Calculated properties

Hafnium-site scandium paired with hafnium-site lutetium in monoclinic hafnia [P21/c] (charge -1, spin 1/2, about C1 symmetry, nucleus: Lu with 7 O at 2.14 to 2.33 Å, part of the defect, 2.24 Å from the atom with the most spin) was studied in DD-PBE0 on HSE06 geometries (remark: this charge is never the stable one; the isotropic part lacks core polarization), where its isotropic hyperfine constant a_iso of lutetium-175 equals -34.3 MHz and its anisotropic ¹⁷⁵Lu hyperfine constant b (A∥ = a + 2b) equals 1.30 MHz.